Calculated properties

formula & symmetry & case & functional & D$_{calc}$ [g/cm3] & cohesive energy E$_c$ [eV/atom] & total DOS at the Fermi energy [per eV per atom] \\
\hline
Ni$_3$ZnAl$_2$ intermetallic & P$\bar{3}$m1 & spin-restricted & r2SCAN meta-GGA & 7.00 & 4.30 & 0.47 \\